According to r2SCAN, CoP glass (atomic ratio Co:P = 81:19) (remark: a learned potential made the glass; some cells are partly ordered) has a harmonic heat capacity (500 K) of 0.448 J/(g K) and a harmonic heat capacity (600 K) of 0.453 J/(g K).
At the r2SCAN+rVV10 level, SiCN:H glass (17 at.% Si, 15 at.% C, 18 at.% N and 50 at.% H, 1.943 g/cm3) (remark: a learned potential made the glass) shows a pressure of 2.0 GPa.
At the r2SCAN+rVV10 level, amorphous SiO2–TiO2 (92 mol% SiO2, 8 mol% TiO2) (remark: a learned potential made the glass; this method failed its lab check; its conductivities tend to be low) shows a Allen-Feldman thermal conductivity (600 K) of 1.10 W/(m K).
At the r2SCAN with HSE06's shift level, amorphous Al43Ge29P19Si9 oxide (remark: a learned potential made the glass) shows a theoretical Tauc gap of 4.990 eV and a refractive index at 633 nm of 1.594.